With PBEsol, we obtain for scandium titanium nitride (Sc2TiN3) (Cmcm) a computed VBM–CBM gap of 0.00 eV.
With PET-OMat-S+D3(BJ) (machine-learned potential), we obtain for Mg2AlSbN4 (Pmn21) (+1.5% uniaxial strain along [001], other dimensions held) a strain energy of 2.050 meV atom⁻¹ and a stress along the uniaxial loading direction (positive for tension) of 3.534 GPa.
Calculations on manganese gallium vanadium selenide (Mn3GaVSe8) (R3m) (+0.5% (0001) biaxial strain) with r2SCAN-L (remark: doubtful) yield a computed VBM–CBM gap of 0.00 eV.
With PBEsol, we obtain for MgZn3O4 (Pm) (-1.5% uniaxial strain along [001]) a strain energy of 1.001 meV atom⁻¹ and a stress along the uniaxial loading direction (positive for tension) of -1.679 GPa.
With PBEsol, we obtain for K3AsS4 (I-42m) an average volume per atom of 34.7 Å3/atom.
With HSE06, we obtain for scheelite-type BaWO4 (I41/a) (+2% biaxial strain in the (100) plane) an average volume per atom of 17.3 Å3/atom.
Calculations on nickel gallium selenide (NiGaSe2) (Fdd2) with BLYP yield an electronic density of states near the Fermi level (within about 0.4 eV) of 0.732 states/eV per atom.
Calculations on intermetallic Ti5Ga (Cmmm) with PBEsol yield an electronic density of states near the Fermi level (within about 0.2 eV) of 1.247 states/eV per atom, a Hill shear modulus of 47.49 GPa, a Young's modulus (Voigt–Reuss–Hill average) of 126.1 GPa, a Poisson's ratio from the Hill-averaged bulk and shear moduli of 0.328, a polycrystalline longitudinal sound velocity of 5.897 km s⁻¹ and a transverse acoustic velocity vT in polycrystalline form of 2.984 km s⁻¹.
With PET-OMat-S (machine-learned potential), we obtain for MgCd2SSe2 (Imm2) an average volume per atom of 27.5 Å3/atom.
With r²SCAN, we obtain for TiP-type HfAs (remark: doubtful: two programs disagree under PBEsol) an absorption index k at 589 nm of 3.081.
With TASK, we obtain for lutetium iron oxide (Lu3FeO6) (Cmc21) a largest local spin magnetic moment μ_spin of 4.065 μ_B.
Calculations on intermetallic TiNbCo3Al3 (Pmm2) (using the TiNbRu3Al3 cell parameters) with LDA yield an electronic density of states near the Fermi level (within about 0.2 eV) of 1.232 states/eV per atom, a spin polarization near EF of -18.49 % and a largest local spin magnetic moment μ_spin of 0.881 μ_B.